{"compound": "Ag3Zn", "space_group": "P63/mmc", "system": "(0001) facet, slab thickness = 9.3 Å", "method": "MACE-MPA-0 (machine-learned potential)", "surface energy σ [J m-2]": 0.72}
{"compound": "C40 niobium disilicide", "system": "(0001) facet, slab thickness = 11.0 Å", "method": "LDA", "remark": "doubtful: it includes the strain energy of another functional's geometry", "surface energy σ [J m-2]": 2.64}
{"compound": "Al2InPAs2", "space_group": "Imm2", "system": "(100) facet, slab thickness = 4.1 Å", "method": "GGA-PBE", "surface energy σ [J m-2]": 0.53}
{"compound": "Co4Mo5TiSi6", "space_group": "Amm2", "method": "GGA-PBE", "cell volume per atom [Å³ per atom]": 13.2}
{"compound": "Si3C", "space_group": "R3m", "system": "B substituting for C, 11.1% B", "method": "GGA-PBEsol", "lattice constant a [Å]": 3.321, "c [Å]": 18.02, "average of the 4 shortest interatomic distances from the doping site [Å]": 2.015, "ΔV_atom/V_atom [%]": 1.555}
{"compound": "Ge3Si5", "space_group": "Pm", "system": "neutral Xe interstitial, 32-atom cell, Ge-rich", "method": "GGA-PBEsol", "E_form [eV]": 6.11}
{"compound": "TaMo3Se8", "space_group": "Cm", "method": "rVV10", "enthalpy of formation [eV atom⁻¹]": -0.63}
{"compound": "6R-calcium disilicide", "system": "arsenic at the silicon position (site 1 of 2), 1 of 16 replaced", "method": "r²SCAN", "substitution energy [eV]": 0.16}